First-principles data

r2SCAN gives the (10-11) surface of Pd3Se8 (R-3) a surface energy of 0.27 J m⁻².

r²SCAN+U gives the (01-12) surface of trigonal Ba₃NiTa₂O₉ (barium nickel tantalate) (P-3m1) a surface energy of 1.02 J m⁻².

r²SCAN+rVV10 predicts that tetragonal Bi₂OS₂(001) (P4/nmm) has a surface energy of 0.30 J m⁻².

r2SCAN gives orthorhombic Ti₄AgGa₇Al₄(114) (Pmmm) a surface energy of 1.35 J m⁻².

r2SCAN predicts that triclinic Ni₆IrZn₃Ga₂(02-1) (P1) (non-spin-polarized) has a surface energy of 1.71 J m⁻².

r²SCAN+rVV10 predicts that monoclinic Pt₂SbAs₃(101) (P2₁) has a surface energy of 1.55 J m⁻².

r2SCAN gives the (2-1-12) surface of trigonal BaNb₂O₆ (barium metaniobate) (P-3) a surface energy of 0.63 J m⁻².

r2SCAN gives the (111) surface of Sc2HfN3 (P4/nmm) a surface energy of 1.81 J m⁻².